Computed values

Compound & System & Functional & Remark & Result \\
\hline
the reaction Ni(CO)* → Ni* + CO* on Ni/Si-terminated NiSi(111) & - & r²SCAN+rVV10//rev-vdW-DF2 & this method puts whole depositions too far uphill & reaction energy with each species adsorbed separately 0.97 eV \\
BO + Cl⁺ + 2e⁻ channel in the electron ionization of gas-phase BOCl & - & CCSD(T)//ωB97X-D3(BJ) & not checked against measurements & thermochemical threshold at 0 K 17.97 eV \\
single copper solute atom on a substitutional site 2.3 Å below the (111) surface of platinum & - & rev-vdW-DF2 & this method missed its lab check on pure metals & substitution energy of Cu for Pt relative to bulk Cu and bulk Pt -0.55 eV; segregation energy relative to the equivalent site 4.6 Å below the surface (negative if this site is favored) -0.07 eV \\
tetragonal (P42/nmc) Hf0.5Zr0.5O2 with Ca on 3.12% of the cation sites and compensating vacancies on 1.56% of the O sites & clamped to the polar phase's (001) plane at -2% biaxial strain, in its own lowest orientation, one quasi-random Zr16Hf15CaO63 cell & DFT-LDA & the same calculation in r2SCAN+rVV10 missed its lab check & energy relative to the polar o-phase (Pca2_1) film 11.8 meV per formula unit \\
C substituting for Te in free-standing monolayer GaTe & - & hybrid DFT (HSE06) & - & highest stable charge state 0.00 e; minimum stable defect charge q$_{min}$ -1 e \\
the reaction Ta(N(CH3)2)N* + H* → TaN* + HN(CH3)2* on N-terminated ε-TaN(10-11) & - & RPBE//rev-vdW-DF2 & this method puts whole depositions too far uphill & reaction energy with each species adsorbed separately 1.10 eV \\
indium monophosphide & Cd substituting for In & r²SCAN+rVV10 & - & r$_{min}$(Cd–P), charge state q = -1 2.54 Å; off-center displacement of Cd (charge state -1) 0.00 Å \\
surface reaction Ir(CH$_{2}$CHCHCH$_{2}$)(ads) + O(ads) → Ir(CH$_{2}$CHCCH$_{2}$)(ads) + OH(ads) on Ir(211) & - & harmonic transition-state theory on optB88-vdW//rev-vdW-DF2 & the same calculation in rev-vdW-DF2 missed its lab check on barriers & log₁₀(k$_{1}$/s⁻¹), forward step, per site with θ = 1 for each adsorbed reactant, T = 200 °C -6.0; log₁₀(k$_{1}$/s⁻¹), forward step, per site with θ = 1 for each adsorbed reactant, T = 300 °C -2.6; log₁₀(k$_{1}$/s⁻¹), forward step, per site with θ = 1 for each adsorbed reactant, T = 400 °C -0.3; common logarithm of the rate constant of the back reaction in s⁻¹ per site, at 300 °C and unit coverages 1.7 \\
Ag + Re system (two neutral atoms in free space) & lowest state found, head-on (180° c.m. scattering), c.m. energies & scalar-relativistic Hartree-Fock & not checked against measurements & minimum approach distance at an energy of 300 eV 0.969 Å; minimum approach distance at an energy of 1000 eV 0.734 Å; minimum approach distance at an energy of 3000 eV 0.540 Å \\
CH$_{3}$⁻ formation by electron attachment to gas-phase CH$_{3}$Cl with loss of a neutral chlorine atom & - & r²SCAN-D4//ωB97X-D3(BJ) & not checked against measurements & thermochemical threshold at 0 K 3.52 eV \\
hydrolysis of the Ge-Ge bond in GeH(GeH$_{3}$)(OH)-GeH$_{3}$ (a cluster model of germanium) in aqueous solution & extra explicit H2O: 3, medium: pure water, mechanism: direct with no adduct & ωB97M-V/SMD//B3LYP-D4 & this method missed its lab check & electronic energy of the entrance-channel complex relative to the separated-reactant asymptote -37.3 kJ mol⁻¹; electronic energy of the first transition state relative to the separated reactants (Ge-O forms and Ge-Ge breaks) 105.7 kJ/mol; electronic energy ΔE of the intermediate (scissile bond broken, incoming group attached to the center) with respect to the free reactants 89.4 kJ mol⁻¹; electronic energy of the hydrogen-transfer transition state (TS2) referenced to the infinitely separated reactants 91.7 kJ mol⁻¹; E$_{elec}$(PC) rel. to isolated reactants -26.0 kJ mol⁻¹ \\
amorphous oxide with a metal composition of In:Ga:Zn = 1:3:6 & Ga atom (bonded to 4 O; to 5 O without the defect; 3.73 Å from the defect) at an O vacancy holding one H (charge +1; as H on metal; the missing O was bonded to 2 In, 1 Ga and 1 Zn; nearest metals In at 1.8 Å, Zn at 2.2 Å, Ga at 2.2 Å, In at 2.5 Å and Zn at 3.4 Å) & DFT (r2SCAN) & such values missed their lab check; a learned potential made the glass; includes a lasting rearrangement of the glass & C_Q(⁷¹Ga) 26.3 MHz; electric field gradient asymmetry parameter 0.70 \\
gas-phase reaction CH3CH2SH + cyclo[CH2SiH2CH2SiH2] → CH3CH2SSiH2CH2SiH2CH3 & second reactant: a molecular model of a carbosilane ring of two Si; surface modeled: a low-k organosilicate & ωB97M-V//ωB97X-D3(BJ) & - & Eckart tunnelling factor κ at 100 °C for the highest TS 1.9; Eckart tunnelling factor κ at 200 °C for the highest TS 1.5; Eckart tunnelling factor κ at 300 °C for the highest TS 1.3; Eckart tunnelling factor κ at 400 °C for the highest TS 1.2 \\
c-boron nitride & Zn substituting for B, defect density 1e20 cm-3, +1 charge state, 2 unpaired spins, electron-phonon scattering not included & HSE06 (partly with r²SCAN force constants) + T-matrix and Boltzmann transport & the same calculation in r2SCAN missed its lab check on dopants that give free carriers; leaves out scattering by the defect's spin or reorientation; rough, as its spin state depends on the k-points & LTC at 300 K with the defect modelled solely by its mass difference ΔM 388 W m-1 K-1 \\
reaction cyclo[CH(Si)CHCHCHCH]* → (Cp)* + Si* on Si-terminated tetragonal MoSi2(112) & - & r²SCAN+rVV10//rev-vdW-DF2 & the same calculation in rev-vdW-DF2 missed its lab check & reaction barrier measured from the adsorbed reactant 0.49 eV \\
reaction of WOCl$_{4}$ with SiHCl$_{3}$ to form WO(SiCl$_{3}$)Cl$_{3}$ and HCl in the gas phase & - & r²SCAN-D4//ωB97X-D3(BJ) & not checked against measurements & 298 K activation enthalpy for the singlet channel measured from the separated-reactant asymptote 143.3 kJ mol⁻¹ \\